With DFT (r2SCAN), we obtain for NpCo2Si2 [I4/mmm] an atomic volume of 15 Å^3/atom. With DFT (r2SCAN), we obtain for Hf3Rh4Si4 [Immm] a Hf 5d partial density of states at the Fermi level per eV per Hf atom of 0.60, a Rh 4d partial density of states at the Fermi level per eV per Rh atom of 0.44 and a Si 3p partial density of states at the Fermi level per eV per Si atom of 0.27. With r2SCAN+U, we obtain for CsTl2NpBr8 [P2/m] a spin polarization of the current of 62 %. With DFT (r2SCAN), we obtain for BiScIrO6 [P-31c] an elastic tensor component C11 of 233 GPa, an elastic tensor component C12 of 104 GPa, an elastic tensor component C13 of 89.5 GPa, an elastic tensor component C33 of 137 GPa, an elastic tensor component C44 of 74.3 GPa and an elastic tensor component C15 of 15.0 GPa. Calculations on C12H24MnN6O8 [P-1] with r2SCAN+rVV10 yield a carbon 2p occupation number per atom of 2.4, a carbon 2p band centre (filled states only, valence band top at zero) of -6.73 eV, an oxygen 2p occupation number per atom of 4.9 and an oxygen 2p band centre (filled states only, valence band top at zero) of -5.36 eV. Calculations on Y4AlAt5 [C2/m] with r2SCAN+rVV10 yield a shortest Y–Al bond length of 2.78 Å and a shortest Y–At bond length of 3.19 Å. Calculations on AgAlTe2 [I-42d] with r2SCAN+rVV10 yield a tellurium 5p band centre (filled states only, valence band top at zero) of -2.67 eV. Calculations on ordered Hf0.5Zr1.5Cu [P4/mmm] with DFT (r2SCAN) yield a hafnium 5d occupation number per atom of 3.0, a Hf 5d-band center vs. E_F (occupied states) of -1.38 eV, a zirconium 4d occupation number per atom of 3.2, a Zr 4d-band center vs. E_F (occupied states) of -1.78 eV, a copper 3d occupation number per atom of 9.6 and a Cu 3d-band center vs. E_F (occupied states) of -3.41 eV. With DFT (r2SCAN), we obtain for Zr2RhPd5 [Pbam] an unscreened free-electron (Drude) plasma energy of 3.75 eV, a smallest principal value of unscreened ħω_p of 3.63 eV, a lowest plasmon energy of 9.38 eV, a percentage of solar radiation absorbed by an opaque slab of 45 %, a T_lum (film thickness 10 nm) of 9 % and a bandwidth of hyperbolic dispersion of 0.00 eV. With r2SCAN+rVV10, we obtain for BiSCl [Pnma] an electron effective mass m* of 0.60 m_0. Calculations on MgFeV(P2O7)2 [P1] with r2SCAN+U yield a maximum spin moment within an atomic sphere of 4.04 μ_B. With r2SCAN+rVV10, we obtain for Ba2CePaSb4 [P2/m] an E_form of -1.1 eV per atom. Calculations on KBO2 [R-3c] with DFT (r2SCAN) yield an average Bader volume per K atom of 19.0 Å3, an average Bader volume per B atom of 1.8 Å3 and an average Bader volume per O atom of 18.0 Å3. With DFT (r2SCAN), we obtain for ZrCu8In3 [P3m1] an atomic volume of 15 Å^3/atom. With DFT (r2SCAN), we obtain for Mg4Ga2Bi [I-4m2] an absorption cross section per unit volume of a small sphere in water from 400 to 700 nm of 12 μm²/μm³ and an absorption cross section per unit volume of a small sphere in water from 700 to 1350 nm of 4.2 μm²/μm³. With r2SCAN+rVV10, we obtain for C11H23FeN2SSi2 [P-1] a nitrogen 2p occupation number per atom of 4.1, a nitrogen 2p band centre (filled states only, valence band top at zero) of -3.85 eV, a hydrogen 1s occupation number per atom of 0.7, a hydrogen 1s band centre (filled states only, valence band top at zero) of -5.09 eV, an iron 3d occupation number per atom of 6.2 and an iron 3d band centre (filled states only, valence band top at zero) of -3.10 eV.